CrCs<sub>2</sub>F<sub>6</sub>Na(110) slab (space group Fm-3m), 6.1-Å-thick slab by PBEsol -> E<sub>vac</sub> − E<sub>CBM</sub> 2.1 eV
Br<sub>2</sub>INa(11-20) slab (space group P6<sub>3</sub>/mmc), 4.6-Å-thick slab by r2SCAN+D3(BJ) -> E<sub>vac</sub> − E<sub>CBM</sub> 4.5 eV
Al<sub>2</sub>Ge<sub>2</sub>O<sub>7</sub>(010) slab (space group P2<sub>1</sub>/c), 14.4-Å-thick slab by HSE06 -> E<sub>vac</sub> − E<sub>CBM</sub> 4.0 eV
ordered MgSe<sub>0.5</sub>Te<sub>0.5</sub>(110) slab (space group P4/mmm), 8.6-Å-thick slab by mBEEF -> E<sub>vac</sub> − E<sub>CBM</sub> 3.9 eV
ordered Hf<sub>0.6</sub>Zr<sub>0.4</sub>S<sub>1.6</sub>Te<sub>0.4</sub>, 2D sheet by LDA -> E<sub>vac</sub> − E<sub>CBM</sub> 5.3 eV
CdHg<sub>4</sub>S<sub>6</sub>Zn(010) slab (space group Cm), 12.2-Å-thick slab by PBEsol -> E<sub>vac</sub> − E<sub>CBM</sub> 5.0 eV
BeZn4S5 (space group R3m), (11-20) surface, 3.7 Å film by HISS -> E<sub>vac</sub> − E<sub>CBM</sub> 2.6 eV
Hf<sub>2</sub>Mg<sub>3</sub>N<sub>6</sub>Ti(100) slab (space group C2/m), 6.6-Å-thick slab by PBEsol -> E<sub>vac</sub> − E<sub>CBM</sub> 3.2 eV
AsCaLaSe(11-20) slab (space group R3m), 8.6-Å-thick slab by BEEF-vdW -> E<sub>vac</sub> − E<sub>CBM</sub> 3.1 eV
AsCaZn(010) slab (space group C2/m), 6.3-Å-thick slab by r2SCAN+rVV10 -> E<sub>vac</sub> − E<sub>CBM</sub> 3.2 eV
NaGaAs (space group C2/m), (001) surface, 21.3 Å film by TASK -> E<sub>vac</sub> − E<sub>CBM</sub> 1.2 eV
ordered PbSe<sub>0.5</sub>Te<sub>0.5</sub>(100) slab (space group I4<sub>1</sub>/amd), 15.7-Å-thick slab by SCAN+rVV10 -> E<sub>vac</sub> − E<sub>CBM</sub> 3.9 eV
rhodium sesquioxide(II), (100)-oriented surface, 14.5-Å-thick slab by r2SCAN -> E<sub>vac</sub> − E<sub>CBM</sub> 4.1 eV
Ba<sub>2</sub>BrInO<sub>3</sub>(100) slab (space group P4/nmm), 10.6-Å-thick slab by PBEsol -> E<sub>vac</sub> − E<sub>CBM</sub> 3.1 eV
Tl2PtCl6 (space group Fm-3m), (111) surface, 5.6 Å film by PBEsol -> E<sub>vac</sub> − E<sub>CBM</sub> 4.9 eV
Al<sub>2</sub>InSb<sub>3</sub>(100) slab (space group C2), 20.0-Å-thick slab by PBEsol -> E<sub>vac</sub> − E<sub>CBM</sub> 4.1 eV